Computed values

Within r2SCAN+rVV10, LiGa (space group Fd-3m) is found to have a theoretical density of 4.38 g/cc, a cohesive energy (E_coh) of 2.69 eV/atom and a D(EF) of 0.082 per eV per atom.
Experiment gives Ba2S3 (I41md) a density of 4.13 g/cm³ (single crystal, X-ray density, X-ray diffraction). Within r2SCAN+rVV10, tetragonal Ba2S3 (space group #109) is found to have a theoretical density of 4.33 g/cc, a ΔE vs. competing phases of 39 meV/atom and a cohesive energy (E_coh) of 4.69 eV/atom.
monoclinic SrMn4O8 (space group #14) was studied in r²SCAN, where its theoretical density equals 4.80 g/cc, its ΔE vs. competing phases equals 4 meV/atom and its cohesive energy (E_coh) equals 5.17 eV/atom.
cubic Ti8CN7 (space group #225) (spin-unpolarized) was studied in r²SCAN, where its theoretical density equals 5.35 g/cc, its cohesive energy (E_coh) equals 6.75 eV/atom and its D(EF) equals 0.381 per eV per atom.
As measured, Tb2SnS5 (Pbam) has a density of 6.002 g/cm³ (orthorhombic, from X-ray cell). Within r2SCAN+rVV10, orthorhombic Tb2SnS5 (space group #55) is found to have a theoretical density of 5.99 g/cc and a ΔE vs. competing phases of -5 meV/atom.
stannite copper magnesium tin sulfide was studied in r²SCAN, where its theoretical density equals 4.02 g/cc, its ΔE vs. competing phases equals 18 meV/atom and its cohesive energy (E_coh) equals 3.79 eV/atom.
Within r²SCAN, tetragonal Pt15CdSi8 (space group #119) is found to have a theoretical density of 14.36 g/cc, a ΔE vs. competing phases of 66 meV/atom, a cohesive energy (E_coh) of 5.82 eV/atom and a D(EF) of 0.27 per eV per atom.
monoclinic Hg2CdSe3 (space group #9) was studied in r2SCAN+rVV10, where its theoretical density equals 7.21 g/cc, its ΔE vs. competing phases equals 20 meV/atom and its cohesive energy (E_coh) equals 2.21 eV/atom.
Within r²SCAN, orthorhombic TbNiGe2 (space group #63) is found to have a theoretical density of 8.56 g/cc, a ΔE vs. competing phases of -19 meV/atom and a D(EF) of 0.39 per eV per atom.
cubic Ho3Au3Sb4 (space group #220) was studied in r²SCAN, where its theoretical density equals 10.90 g/cc and its ΔE vs. competing phases equals -43 meV/atom.
Ca2Mg2Ga15 (space group R-3m) was studied in r²SCAN, where its theoretical density equals 5.34 g/cc, its cohesive energy (E_coh) equals 2.79 eV/atom and its D(EF) equals 0.322 per eV per atom.
Ag2PbGeS4 (space group Ama2) was studied in r²SCAN, where its theoretical density equals 5.68 g/cc, its ΔE vs. competing phases equals -2 meV/atom and its cohesive energy (E_coh) equals 3.42 eV/atom.
Experimentally, Zr0.5Ti0.5O2 (orthorhombic, Pbcn) has a density of 5.15 g/cm³ (theoretical density from unit cell). Within r²SCAN, orthorhombic ordered Zr0.5Ti0.5O2 (space group #18) is found to have a theoretical density of 4.95 g/cc, a ΔE vs. competing phases of 56 meV/atom and a cohesive energy (E_coh) of 7.10 eV/atom.
Within GGA-PBEsol, hexagonal AlZr3N2 (space group #194) is found to have a theoretical density of 6.23 g/cc, a ΔE vs. competing phases of 31 meV/atom and a D(EF) of 0.48 per eV per atom.
Within r²SCAN, orthorhombic TbNi4Si (space group #65) is found to have a theoretical density of 8.78 g/cc, a ΔE vs. competing phases of -54 meV/atom and a D(EF) of 0.59 per eV per atom.
Ba5Nb4O15 (space group P-3m1) (no spin) was studied in r²SCAN, where its theoretical density equals 6.24 g/cc and its cohesive energy (E_coh) equals 6.48 eV/atom.